Calculated properties

Crystal	Symmetry	Case	Method	Remark	Result
α-quartz SiO2	P3221	Hf on Si's site next to Sn on Si's site, charge -1, spin 1/2, about C1 symmetry, nucleus: Hf with 4 O at 1.87 to 1.94 Å, part of the defect, 3.49 Å from the atom with the most spin	PBEsol on HSE06 geometries	a lower, rearranged state exists	Voronoi atomic spin population ρ 0.002 electrons
dicobalt silicide	#62	antisite mixing between the sublattices, Bragg–Williams order parameter 0.74, with 1 for perfect order and 0 for complete disorder, initialized ferromagnetically	LDA on PBEsol geometries	any ferromagnetism of this host is weak, and may not be real	DOS at EF 0.92 states/(eV atom); E − E_perfect per atom 0.149 eV atom⁻¹
pair of Pt(111) electrodes separated by amorphous Al2O3	-	O atom (bonded to 5 Al at 1.97 to 2.13 Å; 4.7 Å into the amorphous Al2O3 from the electrode's outer plane) in a stack	LAK ΔSCF on r2SCAN geometries	atoms' shifts narrowly missed their lab check; one small model of the interface; the oxide's binding energies are probably too high	O 1s BE (vs. EF, calibrated to one measured line) 530.84 eV
hafnium(IV) silicate	#141	complex of a phosphorus-for-silicon substitution and a phosphorus-for-silicon substitution, global-minimum configuration found for each charge state	HSE06	the pair may not be bound; not checked against measurements	lowest eigenvalue of the elastic dipole tensor in charge state -2, with the Fermi level at the VBM (positive for lattice expansion) 5.0 eV; intermediate principal component of the defect elastic dipole in charge state -2, Fermi energy at the valence-band maximum, positive for a defect that expands the host 16.8 eV; largest principal value of the elastic dipole tensor in charge state -2 with the Fermi level at the VBM (positive for lattice expansion) 18.4 eV
MFM capacitor of wurtzite-structure Al0.67Sc0.33N (0001) on Pt(111) and under W(110), with the electrodes shorted	-	8 cation planes thick, ordered alloy with zigzag chains of the rarer cation, fcc Pt and bcc W strained to fit the film, abrupt single-domain model, polarized toward the top interface, planes counted from the interface that the polarization points away from	r2SCAN+rVV10	not checked against measurements; an electrode reconstructed	DOS at the Fermi level in cation layer 1 0.022 per eV per cation; DOS at the Fermi level in cation layer 2 0.0034 per eV per cation; DOS at the Fermi level in cation layer 3 0.00037 per eV per cation; DOS at the Fermi level in cation layer 4 0.00011 per eV per cation; DOS at the Fermi level in cation layer 5 0.00026 per eV per cation; DOS at the Fermi level in cation layer 6 0.0013 per eV per cation
β-gallium sesquioxide	-	complex of a nitrogen-for-oxygen substitution and a gallium monovacancy, Ga site with 4 O neighbours at a mean 1.84 Å and O site with 3 Ga neighbours at a mean 1.87 Å, magnetic moment 1 μ_B at q = +1 and 2 μ_B at q = 0, metastable configuration at q = +1	HSE06	it has rearranged away from the named sites; the same atoms are lower as another defect; one charge is never the lowest (negative U)	configuration-coordinate difference ΔQ between the q = +1 and q = 0 equilibrium geometries 5.74 amu^½ Å; max. atomic displacement, +1/0 0.79 angstrom
O interstitial at SiO2/polar Al0.25Ga0.75N interfaces	-	0.5 Å into the amorphous SiO2 from interface 2, the N face, (000-1), of Al0.25Ga0.75N against SiO2, bonded to 1 Ga + 1 Si at charge +2, bonded to 1 Ga + 1 Si at charge -2	TASK	one site in one model; a metastable level in HSE06; the defect moves or rebonds away from this site; its depth differs with its charge; the same calculation in HSE06 missed its lab check	Fermi level position above the Al0.25Ga0.75N VBM where the stable charge state changes between 0 and -1 2.60 eV
monoclinic HfO2	P21/c	La on Hf's site next to W on Hf's site, charge -1, spin 1, about C1 symmetry, nucleus: Hf with 7 O at 2.04 to 2.24 Å, 3.38 Å from the atom with the most spin	HSE06	-	Voronoi atomic spin population ρ 0.006 electrons; d contribution to the site's PAW-sphere spin magnetisation 0.005 electrons
O vacancy near the polar 4H-SiC/SiO2 interfaces (model 3)	-	4.4 Å deep in a-SiO2 on C-face 4H-SiC (000-1), interface 2, 2 Si neighbours	HSE06	one site in one model; this method missed its lab check	isotropic 29Si hyperfine parameter at the most spin-polarized atom in charge state +1 -1116.6 MHz
CH2C(O)CCHCHC* + O* → CHC(O)CCHCHC* + OH* on Pt(111)	-	-	rev-vdW-DF2	-	stretched C-H bond length in the TS geometry (bond breaking) 1.35 angstrom; H-O bond length in the transition state (forming bond) 1.25 angstrom; TS imaginary mode frequency with a frozen slab (absolute value) 1323 cm-1; net QTAIM charge on the adsorbate in the transition state -0.82 e; zero-point energy correction to the forward activation energy -0.15 eV
defect complex of Si_Al and H near the interface of amorphous Al2O3 on amorphous InGaZnO4	-	distance from interface 1 into the amorphous Al2O3: 0.9 Å	r2SCAN	one site in one model; shallow levels aren't counted; the passivant doesn't stay bonded at the defect	stable charge state across the a-InGaZnO4 band gap 2 e
amorphous In-Ga-Zn oxide (In:Ga:Zn = 3:1:1)	-	O atom (bonded to 2 In and 1 Zn at 1.82 to 2.07 Å), defect-free, quenched sample 6	HSE06 on r2SCAN geometries	such values missed their lab check; a learned potential made the glass	¹⁷O quadrupole coupling C_Q (eQV_zz/h) 4.44 MHz
RhSi	Pnma	Br trapped at a vacancy of Si, Br next to 6 Rh and 4 Si	r2SCAN+rVV10 on rescaled r2SCAN geometries	not checked against measurements; the lowest interstitial has a host atom off its site, which may take a high barrier to reach; the small cell strains the interstitial, raising its energy	binding energy Eb between the vacancy and the Br interstitial (zero-point vibrations omitted, positive if binding is favourable) 5.44 eV; zero-point-corrected vacancy binding energy E_bind of interstitial Br (ZPE from r2SCAN, positive when binding is favorable) 5.44 eV
HCHO* → HCO* + H* on Ru(0001) precovered with 2.9 CH2CHCH2/nm²	-	A = 1.02 nm²	RPBE//rev-vdW-DF2	not checked against measurements; an adsorbed state may be short-lived	reaction energy with each species adsorbed separately -0.24 eV
In-Ga-O in the amorphous phase (In:Ga at. ratio 2:1)	-	In atom (bonded to 5 O at 2.05 to 2.31 Å), pristine, quenched model 3	HSE06 on r2SCAN geometries	such values missed their lab check, which had only other elements; a learned potential made the glass	¹¹⁵In quadrupolar coupling constant C_Q 130 MHz
Si DB with Si_2O backbonding near the HfO2/Si(001) interface	-	0.6 Å into the Si from interface 2, the lower (001) face of Si against HfO2, total charge 0, reaction: among the atoms of Si-F + H2O, a step that breaks Si-F, Hf-O, O-Hf, Hf-O and O-H and forms Si-O, O-Hf, O-H, Hf-F and Hf-O	r2SCAN	one path at one site in one model; a more direct path may be much lower; an end point may not be fully relaxed; the products have a lower arrangement; not checked against measurements	back-reaction barrier, Eb,rev 0.46 eV
breaking of the Si-Ge bond in a cluster model of SiGe, Si(OH)3-Ge(GeH3)3, on reaction with OH⁻ in the aqueous phase	-	with 3 extra explicit water molecules and 1 M etchant, via an associative route	PBE0-D3(BJ)/SMD//B3LYP-D4	this method missed its lab check; ωB97M-V's barriers for Ge and SiGe are far above those from measured etch rates	Gibbs free energy of activation ΔG‡ at 25 °C for the greatest climb from the reactants or any previously reached minimum 60.3 kJ mol⁻¹; log10(k_Eyring/s⁻¹) per bond at 25 °C with 1 mol/L etchant 2.2
interstitial phosphorus just below the iridium (100) surface	-	P areal density 1.7 nm⁻², energetically preferred site between 2.15 and 4.3 Å deep	RPBE on rescaled rev-vdW-DF2 geometries	the same calculation in rev-vdW-DF2 missed its lab check on pure metals; the real surface reconstructs, unlike this one; a host atom moved far off its site	ΔE_abs for PH3(g) → P(abs) + 3/2 H2(g) (negative if exothermic) 1.69 eV
amorphous oxide with a metal composition of In:Ga:Zn = 2:1:3	-	O atom (bonded to 1 In and 2 Zn; 3.89 Å from the defect) at interstitial H (charge -1; as H on metal; nearest metals Zn at 1.6 Å, In at 1.9 Å, In at 3.1 Å, In at 3.3 Å and Zn at 3.5 Å)	r2SCAN	not checked against measurements; a learned potential made the glass; usually not the lowest form at this charge; without the cell's charged background, about 0.2 eV higher per unit of positive charge; with the core hole its sign may differ	initial-state O 1s binding energy relative to the average for oxygen in the defect-free film -0.53 eV; initial-state O 1s core-level binding energy shift relative to the same atom in the defect-free structure -0.20 eV
wurtzite AlN	P63mc	Zr on Al's site next to Zr on Al's site, charge -1, spin 1/2, about Cs symmetry, nucleus: Al with 4 N at 1.87 to 1.89 Å, 2.82 Å from the atom with the most spin, mean of 2 alike	r2SCAN on HSE06 geometries	the isotropic part lacks core polarization	isotropic ²⁷Al HFCC 0.88 MHz; ²⁷Al dipolar hyperfine coupling b (A∥ = a_iso + 2b) 1.91 MHz
monoclinic HfO2:(N,F) (P21/c, N on 1.56% and F on 1.56% of anion sites)	-	fully relaxed Hf32O62NF supercell	HSE06 on r2SCAN+rVV10 geometries	not checked against measurements	HOMO offset relative to the polar orthorhombic Pca2_1 phase, with levels aligned at the anions -0.03 eV; CBM relative to the polar Pca21 phase's CBM, anion-aligned -0.35 eV
bare α-Al2O3(1-102)	-	surface Al atom (bonded to 5 O, and to S of the adsorbate; level with the adsorbate-free surface's top heavy atom) beside reacted H2S (split into SH (on Al) and H (on O)), coverage 0.82 per nm²	HSE06 ΔSCF on r2SCAN+rVV10 geometries	its lab check passed, but had no case like this; other products may be lower	Al 2p3/2 CLS relative to the substrate component -0.13 eV
In in place of one Ti atom 1.1 Å below the Si/Ti-terminated Ti5Si3(0001) surface	-	-	r2SCAN+rVV10 on rescaled rev-vdW-DF2 geometries	the same calculation in rev-vdW-DF2 missed its lab check on pure metals; the slab may have a lower magnetic state	substitution energy of In for Ti (In referenced to gas-phase InH3 minus 3/2 H2, Ti to solid Ti) 0.13 eV; segregation energy ΔE_seg referenced to a like site 3.8 Å beneath the surface (negative values favour this site) -0.43 eV
InP:Ga (F-43m, N_Ga = 3.1×10²⁰ cm⁻³, 1.56% of In sites)	-	neutral dopants in a periodic supercell, lattice constants fixed at the undoped r2SCAN+rVV10 values, without SOC	LAK on r2SCAN geometries	not checked against measurements	conduction band velocity renormalization v/v_undoped at the nominal Fermi level for one electron per dopant (corrected for Brillouin-zone folding) 1; unfolded CB spectral weight at EF assuming 1 e⁻ per dopant 99 %; Ga character of the CB (at EF for 1 e⁻ per dopant) 2.2 %; CB weight on replaced host atom (undoped, at EF for n = N_dopant) 0.9 %